Calculated properties

Q: What does transition-state theory on r²SCAN+rVV10 give for the reaction O-[C5H13O2Si]* + HfCp2Me2 → O-Hf(C5H5)2Me* + [C5H13O2Si]Me (HfCp2Me2 = bis(cyclopentadienyl)dimethylhafnium) at a full inhibitor layer of trimethoxy(propyl)silane (bound by Si(nPr)(OMe)3 + H* → SiC5H13O2* + CH4O; 2.8 per nm²), less one molecule per cell, on amorphous SiO2 with 4.1×10¹⁴ OH/cm² (1.45 nm² cell, gas at 10 Pa) (remark: not checked against measurements; a higher saddle may lie on the way; from a constrained structure, not a true saddle; one patch of a glass that a learned potential made; the slab has a lower form; with estimated vibrations)?
A: The common logarithm of the net per-site reaction rate in s⁻¹ at 150 °C, competition from other reactions ignored is -22.4, the common logarithm of the net per-site reaction rate in s⁻¹ at 250 °C, competition from other reactions ignored is -18.7 and the common logarithm of the net per-site reaction rate in s⁻¹ at 350 °C, competition from other reactions ignored is -16.2.

Q: What does rev-vdW-DF2 give for Cu lattice-matched in-plane to an Ag(111) substrate (remark: the same calculation in r2SCAN+rVV10 missed its lab check on wetting)?
A: The film growth energy per atom for ML 1 with unstrained bulk metal as the reference (negative sign = wetting) is 0.49 eV, the formation energy per atom of monolayer 2 relative to the unstrained bulk metal is 0.19 eV, the formation energy per atom of monolayer 3 relative to the unstrained bulk metal is 0.19 eV, the change in surface energy on adding the first monolayer, relative to the bulk metal is 1.07 J m⁻², the −E_ads per atom for the first monolayer, relative to free atoms (positive = bound) is 3.11 eV and the energy per atom to bury the first monolayer beneath the top substrate layer is -0.24 eV.